Simulation summary

With r²SCAN, we obtain for Ba2Pd3 (Cmce) an atomic volume of 25.5 Å3/atom.

Calculations on Co6 Ga1 Mn5 (Cmmm) with r²SCAN yield an atomic volume of 11.4 Å3/atom.